Simulation summary

crystal & space group & functional & remark & energy relative to the P4mm order [meV/atom] \\
\hline
LuScNb$_{2}$Si$_{2}$ & Pmma & DFT-HSE06 & doubtful: it includes the strain energy of another functional's geometry & 1.405 \\
Re2AlGaSi2 & I-4m2 & LAK & doubtful: it includes the strain energy of another functional's geometry & 3.176 \\
ordered Ta$_{0.5}$Nb$_{0.5}$W$_{0.5}$Mo$_{0.5}$ & P4/nmm & DFT (LDA) & doubtful: it includes the strain energy of another functional's geometry & 2.183 \\